Computed values

According to LAK ΔSCF on r2SCAN geometries, an O atom (neighbours Ga at 1.82 Å (which has 4 O), In at 2.14 Å (6 O), In at 2.22 Å (5 O), In at 2.62 Å (5 O); 2.41 Å from the defect) at an O vacancy holding one H (charge +1; as H on metal; the missing O was bonded to 2 In and 1 Ga; nearest metals Ga at 1.8 Å, In at 2.0 Å, In at 2.4 Å, Zn at 3.2 Å and Zn at 3.3 Å) in amorphous InGaZnO4 generated with a cooling rate of 3 K/ps (remark: not checked against measurements; a learned potential made the glass; without the cell's charged background, about 0.2 eV higher per unit of positive charge) has an O 1s core-level shift (CLS) from the mean O binding energy in the pristine film of 0.38 eV.